| Formula | Space group | System | Method | Result | lab value |
|---|---|---|---|---|---|
| GeAs4Te7 | P-3m1 | - | DFT (r2SCAN) | calculated Kane energy at the minimum direct band gap 6.17 eV; calculated absorption onset offset E_onset − Eg 0.16 eV | - |
| KSnTaS5 | P1 | - | r²SCAN+rVV10 | ΔEf -0.96 eV atom⁻¹ | - |
| BaPbHf2S6 | Pmn2_1 | - | r²SCAN, of the electrons alone, at long wavelengths | optical birefringence 0.017; index of refraction 2.966 | - |
| LiReO4 | Fd-3m | - | DFT (r2SCAN) | ΔEf -1.95 eV atom⁻¹ | LiReO4 (phase not stated): formation enthalpy -1.831 eV/atom (298 K) |
| Sc2Zr3O9 | P-1 | - | a learned potential, harmonic, on a structure that the potential relaxed and DFT didn't | MLIP-predicted lowest ω_opt(Γ) (< 0 if imaginary) 32 1/cm; ω_max(Γ) (MLIP, no LO-TO splitting) 779 1/cm; lowest phonon frequency at cell-doubling wavevectors from a machine-learning potential (negative if imaginary) -25 1/cm; most negative phonon frequency (MLIP, 0 if no imaginary modes) -25 1/cm; maximum phonon frequency (machine-learning potential) 821 1/cm | - |
| Rh3Pb4Sn3 | Im-3m | - | DFT (r2SCAN) | ΔEf -0.16 eV atom⁻¹ | - |
| Sr3SnSe2S2 | Cm | - | DFT (r2SCAN) | ΔEf -1.92 eV atom⁻¹ | - |
| PtGeSe | Pca2_1 | temperature: 300 | Boltzmann equation in PET-OMAD (on a structure that the potential relaxed and DFT didn't) | MLIP-BTE ⟨κ_lat⟩ at 300 K 17.30 W/m·K; MLIP-BTE lattice thermal conductivity κL in the best-conducting direction at 300 K 18.20 W/m·K; phonon thermal conductivity κph in the direction where it is lowest, from the Boltzmann equation with an ML potential at 300 K 15.8 W/m·K; anisotropy factor κ_lat(max)/κ_lat(min) at T = 300 K from the BTE with MLIP force constants 1.15; mean phonon thermal conductivity κph at 300 K for isotopically pure material (Boltzmann transport, machine-learned force field) 17.80 W/m·K; mean relative phonon linewidth at 300 K (BTE, machine-learning potential) 0.4 % | - |
| In2TaBrF6 | P-3 | - | an independent-particle absorption spectrum (r²SCAN+rVV10, shifted to G0W0's gap) | Abbe number 21.3; variation of the optical absorption onset with polarisation 0.03 eV; abs. coeff. (230 nm) 14.52 per μm; birefringence at 230 nm 0.189; refractive index at 230 nm 2.14; calculated absorption onset offset E_onset − Eg 0.00 eV | - |
| LiBa3N | P63/mmc | - | r²SCAN+rVV10 | largest atomic magnetic moment 0.11 μ_B; Js 0.03 T; absolute value of the spin polarization at EF 19 % | - |
| LaCo4B4 | P4_2/n | - | a learned potential, Reuss's bound at 300 K, on a structure that the potential relaxed and DFT didn't | MLFF Reuss bound on the bulk modulus at T = 300 K 192.6 GPa | - |
| silver tungsten sulfide (Ag2WS4) | I-4 | - | TASK | calculated offset of the lowest direct gap above the band gap from the TASK meta-GGA 0.78 eV | - |
| RbKNa | P4/nmm | - | vdW-DF3-opt2 | D_calc 1.24 g/cc; decomposition energy (negative if stable) 50 meV atom⁻¹; density of states at the Fermi level 0.76 per eV per atom | - |
| K5(NO2)(OH)4 | P1 | - | HSE06+D3 | calculated band-gap energy 4.22 eV | - |
| RaCO3 | Pmmn | - | DFT (r2SCAN) | ΔEf -2.35 eV atom⁻¹ | - |
| BeV2O6 | C2 | - | r²SCAN+rVV10 | cell volume per atom 13.3 Å3/atom | - |